Ir(acac)(CO)2 coadsorbed with preadsorbed O (7.7 per nm²) on Ir(211), 1.82 nm² cell, acac: acetylacetonate | rev-vdW-DF2 (remark: an adsorbed state may be short-lived; it may split as it lands) | minimum Ir-Ir bond length between adsorbate and surface: 2.65 angstrom | shortest interfacial O–Ir bond, adsorbate O to surface Ir: 2.10 angstrom | shortest interfacial C–Ir bond, adsorbate C to surface Ir: 1.99 angstrom | d_max(C-C) within the adsorbate: 1.50 angstrom | d_max(C-O) within the adsorbate: 1.27 angstrom | adsorbate Ir–O bond length: 2.14 angstrom